Simulation summary

When interstitial C at the Σ5 (310)[001] symmetric tilt grain boundary in fluorite CoSi2 (1.12 solute atoms per nm²) is calculated with DFT-r2SCAN (remark: not checked against measurements; a lower structure may exist), the segregation energy relative to the equivalent site in bulk CoSi2 (negative if bound), most stable site is -1.77 eV.